- CuIrGeS₄ in #74: PET-OMat-S (machine-learned potential) lowest zone-centre optic mode frequency (negative when imaginary) 83.53 1/cm, average lattice thermal conductivity at 300 K 8.188 W/m-K, direction-averaged lattice contribution to the thermal conductivity at 300 K with every element isotopically pure 8.262 W/m-K